Calculated properties

AlP (F-43m) with C on 6.25% of the P sites (1.5×10²¹ cm⁻³), periodic array of neutral dopants, at the undoped r2SCAN lattice, no spin-orbit coupling | LAK on r2SCAN geometries (remark: not checked against measurements) | Fermi level below the valence band edge (undoped host with as many holes in jellium) 0.205 eV